Computed values

crystal, symmetry, functional, remark, result
Au2ZnGe, Fm-3m, PBEsol, without LO-TO splitting, highest Γ-point phonon frequency 113 1/cm
orthorhombic Y2AgGe, Amm2, MS-PBEl, -, formation enthalpy -0.68 eV atom⁻¹